Calculated properties

According to r2SCAN+rVV10, ZnInAsSe (space group R3m) has a centroid of the occupied As 4s PDOS (E<sub>VBM</sub> = 0) of -10.55 eV, an As 4p orbital occupancy per atom of 4.0, a centroid of the occupied As 4p PDOS (E<sub>VBM</sub> = 0) of -2.45 eV, a Se 4p orbital occupancy per atom of 5.0 and a centroid of the occupied Se 4p PDOS (E<sub>VBM</sub> = 0) of -3.18 eV.

At the r2SCAN+rVV10 level, BaAg<sub>2</sub>SiTe<sub>2</sub>S<sub>2</sub> (space group C2, No. 5) shows a centroid of the occupied Te 5s PDOS (E<sub>VBM</sub> = 0) of -11.60 eV, a Te 5p orbital occupancy per atom of 4.7, a centroid of the occupied Te 5p PDOS (E<sub>VBM</sub> = 0) of -3.07 eV, a S 3p orbital occupancy per atom of 4.9 and a centroid of the occupied S 3p PDOS (E<sub>VBM</sub> = 0) of -4.01 eV.

According to r2SCAN+rVV10, CsHg<sub>2</sub>S<sub>2</sub>Br (space group Pmmn, No. 59) has a centroid of the occupied Br 4p PDOS (E<sub>VBM</sub> = 0) of -0.89 eV.

According to r2SCAN+rVV10, Cs2EuI2Cl2 (space group I4/mmm) has a centroid of the occupied I 5p PDOS (E<sub>VBM</sub> = 0) of -3.68 eV, a Cl 3p orbital occupancy per atom of 5.5 and a centroid of the occupied Cl 3p PDOS (E<sub>VBM</sub> = 0) of -5.45 eV.

According to r2SCAN+rVV10, KGe<sub>2</sub>Te<sub>4</sub> (space group Cm, No. 8) has a centroid of the occupied Te 5s PDOS (E<sub>VBM</sub> = 0) of -10.50 eV, a Te 5p orbital occupancy per atom of 4.3 and a centroid of the occupied Te 5p PDOS (E<sub>VBM</sub> = 0) of -1.92 eV.

According to r2SCAN+rVV10, BiMnSe<sub>2</sub>Cl (space group C2/m, No. 12) has a centroid of the occupied Se 4p PDOS (E<sub>VBM</sub> = 0) of -2.96 eV, a Cl 3p orbital occupancy per atom of 5.6 and a centroid of the occupied Cl 3p PDOS (E<sub>VBM</sub> = 0) of -3.58 eV.

According to r2SCAN+rVV10, Cs<sub>2</sub>PbICl<sub>3</sub> (space group I4mm, No. 107) has a centroid of the occupied I 5p PDOS (E<sub>VBM</sub> = 0) of -1.07 eV, a Cl 3p orbital occupancy per atom of 5.6 and a centroid of the occupied Cl 3p PDOS (E<sub>VBM</sub> = 0) of -2.48 eV.

According to r2SCAN+U+rVV10, TlNiInCl<sub>6</sub> (space group P312, No. 149) has a centroid of the occupied In 5s PDOS (E<sub>VBM</sub> = 0) of -6.70 eV, an In 5p orbital occupancy per atom of 1.4, a Cl 3p orbital occupancy per atom of 5.5 and a centroid of the occupied Cl 3p PDOS (E<sub>VBM</sub> = 0) of -2.11 eV.

At the r2SCAN+rVV10 level, C<sub>9</sub>H<sub>14</sub>BrCl<sub>3</sub> (space group P-1, No. 2) shows a centroid of the occupied Cl 3p PDOS (E<sub>VBM</sub> = 0) of -2.46 eV.

At the r2SCAN+rVV10 level, RbAcMnSe<sub>3</sub> (space group P2<sub>1</sub>/m, No. 11) shows a centroid of the occupied Ac 5f PDOS (E<sub>VBM</sub> = 0) of -1.97 eV, a Se 4p orbital occupancy per atom of 4.8 and a centroid of the occupied Se 4p PDOS (E<sub>VBM</sub> = 0) of -1.61 eV.

At the r2SCAN+rVV10 level, LaAgTeS (space group R-3m, No. 166) shows a centroid of the occupied Te 5s PDOS (E<sub>VBM</sub> = 0) of -10.83 eV, a Te 5p orbital occupancy per atom of 4.8, a centroid of the occupied Te 5p PDOS (E<sub>VBM</sub> = 0) of -2.29 eV, a S 3p orbital occupancy per atom of 4.7 and a centroid of the occupied S 3p PDOS (E<sub>VBM</sub> = 0) of -2.53 eV.

At the r2SCAN+rVV10 level, Cs2Li2SnBr6 (space group C2/m) shows a centroid of the occupied Br 4p PDOS (E<sub>VBM</sub> = 0) of -2.09 eV.